DFT results

Crystal	System	Theory	Greatest force pulling the TiH back [eV/Å]	Rise of the TiH at the greatest force [Å]	Angle of its flight from the normal (as the TiH comes clear) [degrees]	Kinetic energy of its lateral motion (as the TiH comes clear) [eV]	Kinetic energy of its rotation and vibration (as the TiH comes clear) [eV]	Kinetic energy of the slab (as the TiH comes clear) [eV]
(100)-oriented TiN with 2.8 × 10¹⁴ hydrogen atoms/cm² added to its bare surface	recoil ejection of TiH from the surface, single trajectory, recoil energy 8.873 eV, whole TiH group kicked along the outward surface normal, 5 Ti–N bonds to the surface, group's Ti atom 1.74 Å below the topmost atom, 0.71 nm² cell, 0 K	r2SCAN molecular dynamics	4.71	1.27	9	0.01	0.01	0.70